At the r2SCAN level, TiPdPtCu [I-4m2] shows an imaginary part of the interband dielectric function at 3 eV of 22 and an imaginary part of the interband dielectric function at 5 eV of 6.4.
According to r2SCAN, MoW$_{4}$V$_{4}$ [I4/mmm, tetragonal] has a perceptual lightness L* of 80, a CIE a* of 1, a CIELAB b* of 1 and a CIE 1976 a,b chroma of 2.
According to r2SCAN+rVV10, BaPt2BiSb [P21/m] has an average Bader volume of Ba of 25.7 Å^3, an average Bader volume of Pt of 25.4 Å^3, an average Bader volume of Bi of 25.6 Å^3 and an average Bader volume of Sb of 23.2 Å^3.
According to r2SCAN+rVV10, USr$_{2}$Cs$_{3}$Se$_{6}$ [C2/m, monoclinic] has a m$_{e}$*[010] of 4.4 m_e, an electron effective mass along a of 10 m_e and an electron effective mass perpendicular to the ab plane of 22 m_e.
At the r2SCAN level, CaMnIrP2 [I-4m2] shows an average Bader volume of Ca of 12.4 Å^3, an average Bader volume of Mn of 11.2 Å^3, an average Bader volume of Ir of 20.4 Å^3 and an average Bader volume of P of 17.8 Å^3.
At the r2SCAN+rVV10 level, Bi$_{2}$SnCa$_{2}$ [P6$_{3}$/mmc, hexagonal] shows a formation energy per atom of -0.6 eV atom⁻¹.
At the r2SCAN level, AlGa$_{2}$Sc$_{3}$ [P4/mmm, tetragonal] shows a perceptual lightness L* of 81, a CIE a* of 0.00, a CIELAB b* of 2 and a CIE 1976 a,b chroma of 2.
According to r2SCAN, Zn$_{2}$PdIr$_{2}$MgY$_{3}$ [Amm2, orthorhombic] has an average Bader volume of Y of 15.1 Å^3, an average Bader volume of Mg of 6.9 Å^3, an average Bader volume of Ir of 31.2 Å^3, an average Bader volume of Pd of 27.4 Å^3 and an average Bader volume of Zn of 17.1 Å^3.
At the r2SCAN level, In$_{9}$Ir$_{4}$Sc$_{11}$ [Cmmm, orthorhombic] shows a volume per atom of 21 Å3/atom.
At the r2SCAN level, ZnAu$_{6}$Zr [C2/m, monoclinic] shows a free-carrier plasma frequency of 4.06 eV, an rms electron group velocity at E$_{F}$ of 5.78 ×10⁵ m/s, a resistivity–mean free path product (ρλ) of 18.7 ×10⁻¹⁶ Ω m², a minimum unscreened plasma frequency of 3.08 eV, a largest intraband plasma frequency of 4.77 eV and a ρ × λ (best axis) of 13.8 ×10⁻¹⁶ Ω m².
At the r2SCAN level, AuRuLa$_{2}$ [Amm2, orthorhombic] shows a spectral reflectance R(λ) at 450 nm of 53 %, a spectral reflectance R(λ) at 550 nm of 53 %, a spectral reflectance R(λ) at 633 nm of 52 % and a spectral reflectance R(λ) at 650 nm of 53 %.
According to r2SCAN+rVV10, CoNiSe$_{2}$ [P$\bar{4}$m2, tetragonal] has a free-carrier plasma frequency of 1.68 eV, an rms electron group velocity at E$_{F}$ of 1.92 ×10⁵ m/s, a resistivity–mean free path product (ρλ) of 39.5 ×10⁻¹⁶ Ω m², a minimum unscreened plasma frequency of 0.84 eV, a largest intraband plasma frequency of 1.97 eV and a ρ × λ (best axis) of 30.2 ×10⁻¹⁶ Ω m².